Calculated properties

formula, symmetry, case, theory, remark, result, lab value
hexagonal intermetallic ScCd₂, "P6₂22, #180", -, "r2SCAN, for the best-conducting or the mean polarisation", above a zero of ε1 at 2.46 eV that is too damped to count, lowest plasmon energy (best-conducting or mean polarization) 9.02 eV, -
cubic intermetallic Ti₄ReOs₃, "Im3̄m, #229", -, r2SCAN meta-GGA, -, ρ(300 K) for 8 nm × 8 nm wire from r2SCAN 23.9 μΩ cm, -
tetragonal intermetallic CsZn₂Bi₂, "I4/mmm, #139", -, r2SCAN meta-GGA, -, rigidity modulus 13 GPa; Young modulus 33 GPa, -
orthorhombic scandium niobium boride Sc₂NbB₅, "Cmcm, #63", -, r2SCAN meta-GGA, -, net magnetic moment μ 0.00 μB per atom, -
orthorhombic Pb₂TeS, "Pmn2₁, #31", "temperature: 900, bands: hse06, carriers: holes, doping: 19", "AMSET without the carriers' screening of phonons (r2SCAN's bands fitted to HSE06's, with spin-orbit coupling)", -, fraction of hole scattering due to polar phonons in the pure crystal at 900 K 83 %; Fröhlich scattering rate for holes in the pristine material at 900 K 217.6 per ps; AMSET-predicted Seebeck coefficient α at nh = 10¹⁹ cm⁻³ and T = 900 K 206 μV/K, -
rhombohedral BaCa₂Zn₄ON₄, "R3̄m, #166", -, r2SCAN meta-GGA, -, mean atomic volume 13.5 Å³/atom, -
Ti5VC4, C2/m, -, r2SCAN meta-GGA, -, formation energy per atom -0.77 eV/atom, -
tetragonal lead(II) tungstate, -, "temperature: 900, bands: hse06, carriers: electrons, doping: 19", "AMSET without the carriers' screening of phonons (r2SCAN's bands fitted to HSE06's, with spin-orbit coupling)", -, "electron mobility at 900 K (AMSET) 1 cm2/V·s; μe (AMSET, 900 K, second-best axis) 2 cm2/V·s; polar optical phonon (POP) fraction of intrinsic electron scattering at 900 K 100 %; Fröhlich scattering rate for electrons in the pristine material at 900 K 1038.2 per ps; μn from AMSET at 900 K and 10¹⁹ electrons/cm³ 1 cm2/V·s; electrical conductivity at an electron concentration of 10¹⁹ cm⁻³ and 900 K (AMSET) 2 S/cm", -
orthorhombic CuBO₃, "Pnma, #62", temperature: 100, HSE06 hybrid DFT, -, HSE06 κph(100 K) along the crystallographic c axis from the Peierls–Boltzmann equation 15.12 W/(m K), -
rhombohedral SbNOF₆, "R3, #146", -, r2SCAN+rVV10, -, calculated band-gap energy 2.81 eV, -
MgAgAs-type LuNiSb, -, -, HSE06 hybrid DFT, -, calculated direct band gap 1.48 eV, -
monoclinic copper gallium telluride Cu₂Ga₄Te₇, "C2, #5", temperature: 300, r2SCAN+rVV10, -, "phonon thermal conductivity κph in the direction where it is highest, from the Boltzmann equation with r2SCAN at 300 K 6.72 W/(m K); mean κ_lat at 300 K with no phonon–isotope scattering (r2SCAN phonon BTE) 6.27 W/(m K); relative weight of four-phonon processes in the scattering of heat-conducting phonons at 300 K (r2SCAN Boltzmann transport) 10.1 %; r2SCAN BTE mean free path Λ50 at 50% thermal conductivity accumulation at 300 K 143.7 nm; phononic thermal conductivity κph parallel to the crystallographic a axis at 300 K from the BTE at the r2SCAN level 6.62 W/(m K); BTE-calculated b-direction phonon thermal conductivity κph at 300 K in r2SCAN 6.07 W/(m K)", -
triclinic gallium orthovanadate, "P1̄, #2", -, r2SCAN+U, -, density 5.25 g/cm3, -
Al4SiO8, P-4m2, -, HSE06 hybrid DFT, -, calculated direct band gap 7.42 eV, "Al4SiO8 (mullite, Pbam): band gap = 7.7 eV (single crystal, electron energy loss)"
PdCrNbO6, P-421m, -, r2SCAN meta-GGA, the magnetic order is undecided, net magnetic moment μ 0.00 μB per atom, -
VO, Pmmn, (010) surface, r2SCAN+U, -, γ_surf 1.36 J/m², -
orthorhombic perovskite lanthanum gallium oxide, -, (121) facet, r2SCAN meta-GGA, -, γ_surf 1.24 J/m², -
chalcopyrite cadmium silicon diarsenide, -, -, "r2SCAN, quasi-harmonic to first order", -, thermal expansion coefficient along the c axis at 300 K calculated with r2SCAN 0.7 ×10⁻⁶ K⁻¹, -
Pd3Se2, R32, -, r2SCAN meta-GGA, -, bulk modulus B 98 GPa, -
tetragonal aluminum tungsten oxide Al₂WO₆, "P4₂/mnm, #136", -, r2SCAN meta-GGA, -, density 6.40 g/cm3; E_hull (compound itself excluded from the hull) 13 meV atom⁻¹; cohesive energy 6.43 eV/atom, -
tetragonal intermetallic Fe₂NiBe₂Ga, "P4/mmm, #123", -, "phonons alone in PBEsol, with the spins held in order, at 300 K", -, ρph(300 K) 32.44 μΩ cm; electron MFP for e-ph scattering ℓe-ph(300 K) 6.4 nm, -
cubic intermetallic NiRh₃Be₁₆Al₄, "P4̄3m, #215", -, "phonons alone in r2SCAN, at 300 K", -, mean free path of conduction electrons at 300 K with the r2SCAN meta-GGA 7.3 nm, -
BiSbAs, P-3m1, -, r2SCAN+rVV10, -, bulk modulus B 39 GPa, -
tetragonal CaY₃O₂N₂, "I4/mmm, #139", (105) facet, r2SCAN meta-GGA, -, WF 2.56 eV, -